monoclinic hafnia (P21/c), Ti(i) defect, M_tot = 1 μ_B at q = -1, M_tot = 0 μ_B at q = -2 by r2SCAN (remark: one charge would lose its carrier to a band; such energies were too low in their lab check) => vertical photoionization energy (electron release from charge -2) 0.54 eV
beta-silicon nitride (P63/m), Sb(N) defect, N sublattice position coordinated by 3 Si atoms, mean separation 1.74 Å, total spin magnetization 0 μB (charge state 0), 1 μB (charge state -1) by r2SCAN (remark: it has rearranged away from the named sites; one charge is never the lowest (negative U); such energies were too low in their lab check) => vertical photoionization energy (electron release from charge -1) 2.45 eV, vertical emission energy if radiative (hole capture at charge -1) 2.54 eV
low quartz (silicon dioxide), H(i)-As(Si) associate, M_tot = 0 μ_B at q = 0, M_tot = 1 μ_B at q = -1 by HISS (remark: it has rearranged away from the named sites; one charge is never the lowest (negative U); such values missed their lab check) => vertical photoionization energy (electron release from charge -1) 4.04 eV, vertical emission energy if radiative (hole capture at charge -1) 4.93 eV
monoclinic gallium(III) oxide, Te(O) defect, O sublattice position coordinated by 3 Ga atoms, mean separation 1.91 Å, total spin magnetization 0 μB (charge state +4), 1 μB (charge state +3) by DD-r2SCAN (remark: the same atoms are lower as another defect; a lower electronic state was found; one charge is never the lowest (negative U); an unsure charge correction; such values missed their lab check) => vertical photoionization energy (electron release from charge +3) 5.07 eV
monoclinic zirconium dioxide, Al(Zr) defect, M_tot = 2 μ_B at q = +1, M_tot = 1 μ_B at q = 0 by HISS (remark: the same atoms are lower as another defect; the host also self-traps holes; such values missed their lab check) => vertical photoionization energy (hole release from charge +1) 2.45 eV
α-gallium(III) nitride, Sb(Ga) defect, M_tot = 0 μ_B at q = +2, M_tot = 1 μ_B at q = +1 by HSE06 (remark: such energies were too low in their lab check) => vertical photoionization energy (electron release from charge +1) 1.44 eV, vertical emission energy if radiative (hole capture at charge +1) 1.77 eV